Simulation summary

- Ti8OsCu2Te (P-1): HSE06+D3 volume 15 Å³ per atom
- La3TiO6 (Cmc21): r²SCAN+U volume 16 Å³ per atom
- La2SbO5 (P21): r²SCAN+rVV10 volume 16 Å³ per atom
- ZrTi2Nb (Pmm2): r2SCAN volume 19 Å³ per atom